[PBEsol] ordered In0.5Al0.5S in I-42d: harmonic mean of the directional hole effective masses = 0.456 m_0
[rVV10] C6H6In2F2O4 in P-1, at 1 GPa (remark: doubtful): harmonic mean of the directional hole effective masses = 2.555 m_0
[rev-vdW-DF2] ZnGa2S4 (zinc gallium sulfide) in P-3m1, in the unit cell of ZnIn2S4 (remark: doubtful: the gap is so narrow that the bands may be inverted): harmonic mean of the directional hole effective masses = 0.456 m_0
[LDA] SiSe2 (silicon(IV) selenide) in Ibam: harmonic mean of the directional hole effective masses = 1.481 m_0
[r2SCAN] HfSi2O6 in C222, at 20 GPa: harmonic mean of the directional hole effective masses = 1.181 m_0
[PBEsol] TiZn6O8 in Fm-3m: harmonic mean of the directional hole effective masses = 0.857 m_0
[v2-sregTM] InScAl2N4 in I-4m2 (remark: doubtful): harmonic mean of the directional hole effective masses = 0.605 m_0
[r2SCAN] SbIn3Te6 in P21/m: harmonic mean of the directional hole effective masses = 0.578 m_0
[PBEsol] CdMg3CsP3 in Pmm2: harmonic mean of the directional hole effective masses = 1.375 m_0, Hill shear modulus = 20.77 GPa, E_VRH = 51.29 GPa, Hill-averaged Poisson ratio = 0.235, aggregate compressional wave velocity VP = 4.161 km/s
[r2SCAN+D3(BJ)] C5H10CdN4O4S2 in P212121, at 6 GPa (remark: doubtful): harmonic mean of the directional hole effective masses = 3.322 m_0
[TASK] ordered In0.5Ga0.375Al0.125Sb in P-4m2: harmonic mean of the directional hole effective masses = 0.080 m_0, optical transition energy (median) = 3.860 eV
[mBEEF] pyrite-type SiN2, +2.4% [001] uniaxial strain: harmonic mean of the directional hole effective masses = 0.707 m_0, energy relative to the unstrained structure = 8.309 meV per atom, uniaxial stress (tension positive) = 15.61 GPa
[mBJ] Ta2O5 in Pbam, +2% uniaxial strain along [100] (remark: doubtful): harmonic mean of the directional hole effective masses = 5.657 m_0
[LDA] ScYGe2O7 in C2: harmonic mean of the directional hole effective masses = 1.879 m_0
[PBEsol] SnRb2Cl4 in C2/m: harmonic mean of the directional hole effective masses = 1.842 m_0
[PBEsol] AlYGeO5 in Pbam (remark: doubtful): harmonic mean of the directional hole effective masses = 1.302 m_0
[r2SCAN] Ag2KAsO4 in I222: harmonic mean of the directional hole effective masses = 1.087 m_0, Hill shear modulus = 21.16 GPa, E_VRH = 57.17 GPa, Hill-averaged Poisson ratio = 0.351, aggregate compressional wave velocity VP = 4.163 km/s
[rMGGAC] Li8SnPbO8 in Amm2: harmonic mean of the directional hole effective masses = 1.688 m_0
[WC] In2MgSe2S2 in C2: harmonic mean of the directional hole effective masses = 0.439 m_0
[rVV10] C18H12N4 in P-1, +1.5% (001) biaxial strain (remark: doubtful): harmonic mean of the directional hole effective masses = 0.801 m_0
[LDA] C3H4I2O2 in P21/c: harmonic mean of the directional hole effective masses = 2.618 m_0
[r2SCAN] Ga4AlBP4Sb2 in Cm: harmonic mean of the directional hole effective masses = 0.201 m_0
[SOGGA] Li3NbS2Se2 in Cmm2, +1.6% biaxial strain in the (100) plane, other dimensions held (remark: doubtful): harmonic mean of the directional hole effective masses = 1.801 m_0
[PBEsol] CdAgRbS2 in P2/c: harmonic mean of the directional hole effective masses = 0.856 m_0